crystal & space group & method & absorption cross section per particle volume (C_abs/V) for a small sphere immersed in water, 400 to 700 nm [μm²/μm³] & absorption cross section per particle volume (C_abs/V) for a small sphere immersed in water, 700 to 1350 nm [μm²/μm³] \\
\hline
Ta₃Ru₂Pt & Cmmm & r2SCAN meta-GGA & 9.7 & 5.1 \\
Na₃Sr(O₂)₄ & Fmmm & r2SCAN meta-GGA & 0.23 & 26 \\
LaAuZn₃ & Cmcm & r2SCAN meta-GGA & 24 & 4.6 \\
Y₂IrSi & P2₁/m & r2SCAN meta-GGA & 21 & 6.3 \\
Hf6NiSb2 & P-62m & r2SCAN meta-GGA & 15 & 4.5 \\
Ti₄N₅ & I4/m & r2SCAN meta-GGA & 11 & 9.1 \\
RbCu₄S₃ & P4/mmm & r2SCAN meta-GGA & 5.5 & 7.8 \\
BaLa₂Te₃ & P-3m1 & r2SCAN+rVV10 & 11 & 23 \\
V5Co & Cmmm & r2SCAN meta-GGA & 10 & 3.8 \\
RuBe₂ & P6₃/mmc & r2SCAN meta-GGA & 12 & 3.6 \\
CrFe4Co & P4/mmm & r2SCAN meta-GGA & 9.9 & 4.6 \\
Y2AuIn & Amm2 & r2SCAN meta-GGA & 27 & 6.0 \\
ScAgGaSn & Pmmm & r2SCAN meta-GGA & 14 & 4.8 \\
Ca2GaGe3 & Cm & r2SCAN meta-GGA & 12 & 5.4 \\
ScRhCuZn & F-43m & r2SCAN meta-GGA & 20 & 6.8 \\
Rb₂ScSe₃ & Cmcm & r2SCAN+rVV10 & 17 & 4.7 \\
Pt₂RhS₆ & C2/m & r2SCAN+rVV10 & 9.4 & 4.9 \\
ZnAl₅ & Cm & r2SCAN meta-GGA & 1.8 & 0.56 \\
V₅W₆Mo & Immm & r2SCAN meta-GGA & 11 & 4.4 \\
Cu3Co3Te8 & R-3m & r2SCAN meta-GGA & 19 & 6.8 \\
HfCu₂ & I4/mmm & r2SCAN meta-GGA & 13 & 4.7 \\
Ni₃PtN & Pm-3m & r2SCAN meta-GGA & 20 & 5.2 \\
Ag₅Au₆Al & Cmmm & r2SCAN meta-GGA & 31 & 1.2 \\
U₂AsON & P3m1 & r2SCAN meta-GGA & 12 & 7.2 \\
Hf₂PdZn & P4/mmm & r2SCAN meta-GGA & 19 & 5.2 \\
Li2PuN2 & P-3m1 & r2SCAN meta-GGA & 8.8 & 6.2 \\
Sc2CoNiAl & Imm2 & r2SCAN meta-GGA & 15 & 5.4 \\
Sc₄GaC₂Sb & P-6m2 & r2SCAN meta-GGA & 21 & 5.4 \\
CeCo₂Si₂ & I4/mmm & r2SCAN meta-GGA & 19 & 6.0 \\
CsNaN4 & I41/amd & r2SCAN meta-GGA & 1.7 & 50 \\
Y₂MgRu & P4/mmm & r2SCAN meta-GGA & 19 & 6.6 \\
Pd₄Cu & I4/mmm & r2SCAN meta-GGA & 17 & 3.3 \\